Calculated properties

With LAK on r2SCAN geometries, we obtain for an O atom (bonded to 3 In and 1 Zn; 2.37 Å from the defect) at interstitial H (charge -1; as H on metal; nearest metals Zn at 1.7 Å, In at 2.2 Å, In at 2.2 Å, Ga at 2.9 Å and In at 3.3 Å) in amorphous InGaZnO4 of low density (4.75 g/cm³) (remark: such values missed their lab check; a learned potential made the glass; usually not the lowest form at this charge; includes a lasting rearrangement of the glass; the sign means little, as η is near 1) a quadrupole coupling C_Q of ¹⁷O of -2.13 MHz. With HSE06 on r2SCAN geometries, we obtain for an O atom (bonded to 1 In and 3 Zn at 2.01 to 2.13 Å) in amorphous mixed oxide of indium, gallium and zinc in the atomic proportions 2:1:1 (defect-free, melt-quenched sample 1) (remark: such values missed their lab check; a learned potential made the glass) a quadrupole coupling C_Q of ¹⁷O of -3.51 MHz. Calculations on an O atom (bonded to 2 In and 1 Ga at 1.82 to 2.34 Å) in amorphous In-Ga-Zn oxide (In:Ga:Zn = 4:1:1) (defect-free, quenched sample 3) with HSE06 on r2SCAN geometries (remark: such values missed their lab check; a learned potential made the glass) yield a quadrupole coupling C_Q of ¹⁷O of -4.04 MHz.